- Pb7SnSe8 (space group P4/mmm), on the lattice of Pb7SnS8: rVV10 calculated band gap 0.00 eV
- Ga4GeSb2Se (space group I-42m): r²SCAN calculated band gap 0.33 eV
- monoclinic CaN6 (space group #11): HSEsol+SOC calculated band gap 4.69 eV
- rhombohedral ZnSiN2 (space group #160), at a pressure of 9 GPa: LDA calculated band gap 0.95 eV